First-principles data

Crystal	Space group	Case	Method	Result
ordered Ca3Mg1.5Cd0.5Al	I4mm, tetragonal	-	r2SCAN+SOC	enthalpy of formation -0.17 eV atom⁻¹
ordered In0.4Al0.6N	R3m, rhombohedral	+1% biaxial strain parallel to (0001)	DFT-PBEsol	theoretical E_gap 0.99 eV
HgInSbSe	R3m, rhombohedral	-	DFT-PBEsol	V/N 32.0 Å3/atom
Ru2SbZr	P4/mmm, tetragonal	-	PET-MAD-S 1.6 (machine-learned potential)	enthalpy of formation -0.46 eV atom⁻¹